DFT results

[DFT-r2SCAN] HfNb2Si (hafnium niobium silicide) [No. 63]: mean Bader charge on hafnium atoms = 1.19 e, mean Bader charge on niobium atoms = 0.24 e, mean Bader charge on silicon atoms = -1.67 e
[r2SCAN+U] Ba2NiTeO6 [Fm-3m]: mean Bader charge on barium atoms = 1.60 e, mean Bader charge on nickel atoms = 1.41 e, mean Bader charge on tellurium atoms = 3.38 e, mean Bader charge on oxygen atoms = -1.33 e
[DFT-r2SCAN] V-Rh-Pt compound V3Rh2Pt3 [No. 71]: mean Bader charge on vanadium atoms = 1.24 e, mean Bader charge on rhodium atoms = -0.39 e, mean Bader charge on platinum atoms = -0.98 e
[DFT-r2SCAN] Ba2PdTiO6 (barium palladium titanium oxide) [No. 225]: mean Bader charge on barium atoms = 1.59 e, mean Bader charge on palladium atoms = 1.51 e, mean Bader charge on titanium atoms = 2.28 e, mean Bader charge on oxygen atoms = -1.16 e
[DFT-r2SCAN] Sc-Zr compound Sc3Zr13 [No. 38]: mean Bader charge on scandium atoms = 1.11 e, mean Bader charge on zirconium atoms = -0.26 e
[DFT-r2SCAN] Y2CoCdC [P4/mmm]: mean Bader charge on yttrium atoms = 1.65 e, mean Bader charge on cobalt atoms = -0.22 e, mean Bader charge on cadmium atoms = -1.36 e, mean Bader charge on carbon atoms = -1.71 e
[DFT-r2SCAN] V-Mo-Cr compound V5MoCr4 [No. 123]: mean Bader charge on vanadium atoms = 0.48 e, mean Bader charge on molybdenum atoms = -0.72 e, mean Bader charge on chromium atoms = -0.43 e
[DFT-r2SCAN] Ca2Pd6Sn [C2/m]: mean Bader charge on calcium atoms = 1.41 e, mean Bader charge on palladium atoms = -0.55 e, mean Bader charge on tin atoms = 0.48 e
[DFT-r2SCAN] Sc-Ru-Cu-In compound Sc4Ru2CuIn [No. 166]: mean Bader charge on scandium atoms = 1.49 e, mean Bader charge on ruthenium atoms = -1.95 e, mean Bader charge on copper atoms = -1.11 e, mean Bader charge on indium atoms = -0.96 e
[DFT-r2SCAN] CaInIrO6 [P-31c]: mean Bader charge on calcium atoms = 1.66 e, mean Bader charge on indium atoms = 1.98 e, mean Bader charge on iridium atoms = 2.44 e, mean Bader charge on oxygen atoms = -1.01 e
[r2SCAN+rVV10] C3H5ClN2O [No. 14]: mean Bader charge on carbon atoms = 0.64 e, mean Bader charge on hydrogen atoms = 0.34 e, mean Bader charge on oxygen atoms = -0.73 e, mean Bader charge on nitrogen atoms = -1.06 e, mean Bader charge on chlorine atoms = -0.76 e
[r2SCAN+U] Ag2FeF5 (silver iron fluoride) [No. 71]: mean Bader charge on silver atoms = 0.80 e, mean Bader charge on iron atoms = 2.13 e, mean Bader charge on fluorine atoms = -0.75 e